Calculated properties

crystal  system  theory  remark  result
gaseous GeMe3(dmp)  name: (3-dimethylaminopropyl)trimethylgermane  binary-encounter-Bethe (BEB) theory on G0W0 levels//ωB97X-D3(BJ)  not checked against measurements  Maxwellian-averaged ionization rate coefficient at an electron temperature of 2 eV 8.2e-16 m³/s; Maxwellian-averaged ionization rate coefficient at an electron temperature of 3 eV 6.5e-15 m³/s; Maxwellian-averaged ionization rate coefficient at an electron temperature of 5 eV 4.2e-14 m³/s; Maxwellian-averaged ionization rate coefficient at an electron temperature of 10 eV 2.2e-13 m³/s
gaseous SbH2(NMe2)  name: (dimethylamido)dihydridoantimony  binary-encounter-Bethe (BEB) theory on G0W0 levels//ωB97X-D3(BJ)  not checked against measurements  Maxwellian-averaged ionization rate coefficient at an electron temperature of 2 eV 5.8e-16 m³/s; Maxwellian-averaged ionization rate coefficient at an electron temperature of 3 eV 4e-15 m³/s; Maxwellian-averaged ionization rate coefficient at an electron temperature of 5 eV 2.3e-14 m³/s; Maxwellian-averaged ionization rate coefficient at an electron temperature of 10 eV 1.1e-13 m³/s
gaseous Te(tBu)Cl  name: (tert-butyl)chlorotellurium  binary-encounter-Bethe (BEB) theory on Hartree-Fock orbitals with an ωB97M-V threshold  not checked against measurements  Maxwellian-averaged ionization rate coefficient at an electron temperature of 2 eV 8.5e-16 m³/s; Maxwellian-averaged ionization rate coefficient at an electron temperature of 3 eV 5.4e-15 m³/s; Maxwellian-averaged ionization rate coefficient at an electron temperature of 5 eV 3e-14 m³/s; Maxwellian-averaged ionization rate coefficient at an electron temperature of 10 eV 1.4e-13 m³/s
gaseous Co(SiCl3)(CO)3  name: tricarbonyl(trichlorosilyl)cobalt  binary-encounter-Bethe (BEB) theory on Hartree-Fock orbitals with an ωB97M-V threshold  not checked against measurements; its ionization threshold is unsure  Maxwellian-averaged ionization rate coefficient at an electron temperature of 2 eV 3.7e-16 m³/s; Maxwellian-averaged ionization rate coefficient at an electron temperature of 3 eV 3e-15 m³/s
gaseous N2  name: nitrogen  binary-encounter-Bethe (BEB) theory on G0W0 levels//ωB97X-D3(BJ)  not checked against measurements  Maxwellian-averaged ionization rate coefficient at an electron temperature of 2 eV 5e-18 m³/s; Maxwellian-averaged ionization rate coefficient at an electron temperature of 3 eV 1e-16 m³/s; Maxwellian-averaged ionization rate coefficient at an electron temperature of 5 eV 1.4e-15 m³/s; Maxwellian-averaged ionization rate coefficient at an electron temperature of 10 eV 1.2e-14 m³/s